DFT results

[DFT (r2SCAN)] Pt3Nb/amorphous SiO2 (remark: a learned potential made the glass): effective work function = 4.728 eV, separated-electrode WF = 4.839 eV, ideal work of separation with unrelaxed surfaces = 0.776 J m⁻²
[r2SCAN with HSE06 band edges] HfNi2Si2/GaP(001) (remark: this method failed its lab check): Schottky barrier height for electrons = 1.24 eV, Schottky barrier height for holes = 0.99 eV
[r2SCAN+rVV10 with HSE06 band edges] Cu2CdSiS4(010)/KrF2(101) interface: valence band offset of the film with respect to the substrate = 2.40 eV, conduction band offset of the film with respect to the substrate = 0.11 eV
[DFT (r2SCAN)] crystalline V/amorphous Al2O3, with 2 interfacial O atoms per nm² (remark: a learned potential made the glass; this method failed its lab check): effective work function = 3.817 eV
[DFT (r2SCAN)] Lu3Al/amorphous SiO2 (remark: a learned potential made the glass): effective work function = 3.515 eV, separated-electrode WF = 3.021 eV, ideal work of separation with unrelaxed surfaces = 3.843 J m⁻²
[r2SCAN+rVV10] PtS(110) on a SrS2(100) substrate: work per unit area to separate the interface into two free surfaces = 0.95 J m⁻², shortest film–substrate distance = 2.26 Å, interface dipole = 1.15 eV
[r2SCAN+rVV10] Pt3Ge(112) on a SiGe(110) substrate: shortest film–substrate distance = 2.29 Å, interface dipole = 0.35 eV
[r2SCAN+rVV10] BaCu2O2(100) on a hexagonal GaN(11-20) substrate: work per unit area to separate the interface into two free surfaces = 1.70 J m⁻², shortest film–substrate distance = 1.89 Å, interface dipole = -2.37 eV
[r2SCAN with HSE06 band edges] WC/ZnO(0001) (remark: this method failed its lab check): Schottky barrier height for electrons = -0.82 eV, Schottky barrier height for holes = 3.32 eV
[r2SCAN+rVV10] ThRh3(100) on a ScPtSb(100) substrate (remark: this method failed a lab check: work of separation): work per unit area to separate the interface into two free surfaces = 3.38 J m⁻²
[r2SCAN with HSE06 band edges] largely disordered CaMo on amorphous Al2O3 with 2 O/nm² between them (remark: a learned potential made the glass; doubtful): Schottky barrier height for holes = 5.202 eV
[r2SCAN+rVV10] CdSnP2(110) on a MgGeAs2(110) substrate: reversible work per unit area to separate the interface into two free surfaces = 1.66 J m⁻², shortest cross-interface distance d_min = 2.33 Å, interface dipole = 0.18 eV
[hybrid DFT (HSE06)] In in place of Ge or Si at the interface of Si0.75Ge0.25 on Si(001), 1.69×10¹⁴ per cm² (remark: the alloy is an ordered stand-in): dopant segregation energy (interface minus Si bulk) = -0.19 eV, energy of segregation to the interface from within Si0.75Ge0.25 = 0.04 eV, solute partitioning energy from silicon into Si0.75Ge0.25 = -0.24 eV
[r2SCAN+rVV10] CuNbO3(110) on a Rb2S5(001) substrate: work per unit area to separate the interface into two free surfaces = 0.67 J m⁻², shortest film–substrate distance = 2.67 Å, interface dipole = 1.71 eV
[r2SCAN+rVV10] 2D heterostructure SnS2/MoTe2 (remark: unreliable, as it has next to no gap): binding energy Eb = 14.56 meV Å⁻², vdW gap width = 3.648 Å, interface dipole = 0.053 eV
[DFT (r2SCAN)] Sc3RuC4 on Cd2SeTe(110): specific interfacial energy = -0.10 J m⁻²
[hybrid DFT (HSE06)] substitutional Te on Ge or Si sites at the Si0.75Ge0.25/Si(110) interface, 1.19 × 10¹⁴ atoms per square centimeter (remark: the alloy is an ordered stand-in): dopant segregation energy (interface minus Si bulk) = -0.06 eV, energy of segregation to the interface from within Si0.75Ge0.25 = 0.01 eV, solute partitioning energy from silicon into Si0.75Ge0.25 = -0.07 eV
[r2SCAN+rVV10] Ta2C(01−11) covered by Ta(110): reversible work per unit area to separate the interface into two free surfaces = 4.52 J m⁻², effective work of adhesion min(W_sep, 2γ_metal) = 4.52 J m⁻², θc = 55 degrees, interfacial spacing d = 2.13 Å
[r2SCAN+rVV10] HoHg(100) on a Mg3NF3(100) substrate: shortest film–substrate distance = 2.32 Å, interface dipole = 1.25 eV
[r2SCAN+rVV10] ScPt(110) on a Hf2Si(211) substrate: work per unit area to separate the interface into two free surfaces = 3.13 J m⁻², shortest film–substrate distance = 2.44 Å, contact potential difference (CPD) = -0.52 eV
[r2SCAN+rVV10 with dielectric-dependent hybrid r2SCAN band edges] F-43m GaAs(110) on P-4m2 AlInAs2(112) [zincblende (110)], fit 2 (remark: not checked against measurements): valence band offset of the film with respect to the substrate = 0.20 eV, conduction band offset of the film with respect to the substrate = -0.04 eV
[r2SCAN with HSE06 band edges] largely disordered CuTi on amorphous HfO2 (remark: a learned potential made the glass; doubtful): Schottky barrier height for holes = 4.205 eV
[DFT (r2SCAN)] B_Al or B_In at the In0.5Al0.5As/InP(001) interface, 1.43 × 10¹⁴ atoms per square centimeter: energy at the In site in bulk InP relative to the main interface site = 0.09 eV, E(In site, 7th InP atomic layer) − E(main interface site) = 0.09 eV, energy relative to the main interface site (In site, third atomic layer of InP) = 0.00 eV, ΔE vs. main interface site (In site, InP atomic layer 1) = 0.05 eV, energy at the Al site in the second atomic layer of In0.5Al0.5As relative to the main interface site = 0.14 eV, energy at the In site in bulk In0.5Al0.5As relative to the main interface site = 0.34 eV
[r2SCAN+rVV10] ZnSe(110)/AlGaAs2(100) [zincblende (110)] interface, coincidence cell 3 (remark: this method missed its lab check): valence band offset of the film with respect to the substrate = -0.65 eV, conduction band offset of the film with respect to the substrate = -0.25 eV